Simulation summary

A F interstitial defect adjacent to a N-for-O substitution in alpha-quartz SiO2 (overall spin moment 0 μB when the defect charge is 0, 1 μB when it is -1) was studied in DD-r2SCAN, where its ΔQ in the one-dimensional configuration coordinate diagram (0/-1) equals 13.69 amu^½ Å and its ΔR_max between charge states 0 and -1 equals 2.78 Å.
Within r2SCAN meta-GGA, a Pb-for-Al substitution in alpha-Al2O3 (R-3c) (overall spin moment 0 μB when the defect charge is +1, 1 μB when it is 0) is found to have a ΔQ in the one-dimensional configuration coordinate diagram (+1/0) of 2.84 amu^½ Å and a ΔR_max between charge states +1 and 0 of 0.17 Å.